- amorphous InGaZnO4 (cooled at 270 K/ps), Zn atom (bonded to 4 O; 3.74 Å from the defect) at an O vacancy (charge 0; the missing O was bonded to 1 In and 2 Ga; nearest metals Ga at 1.4 Å, Ga at 1.5 Å, In at 2.3 Å, In at 3.3 Å and In at 3.7 Å): DFT-r2SCAN (remark: not checked against measurements; a learned potential made the glass; includes a lasting rearrangement of the glass; with the core hole its sign may differ) initial-state Zn 1s binding-energy shift (relative to its element's mean in the defect-free film) -0.01 eV, initial-state Zn 1s binding-energy shift (relative to the same atom without the defect) -0.04 eV